Computed values

r²SCAN predicts that Ir substituting for Cd (IrCd) in hawleyite (CdS) has a nearest-neighbor Ir-S distance (charge state 0) of 2.39 Å and an Ir dopant offset from the lattice site at q = 0 of 0.04 Å.